Simulation summary

We ran PBEsol+U on La2VAsO8 (I-4m2) (remark: doubtful: it includes the strain energy of another functional's geometry) and found that its energy of mixing from LaVO4 and LaAsO4 in the I41/amd structure is -0.734 meV/atom.